Formula, Symmetry, Functional, Magnetic moment per atom [μB/atom]
BaCO3, R3m, DFT-HSE06, 0.00
Ru3OsGa4Al4, P3212, DFT-r2SCAN, 0.00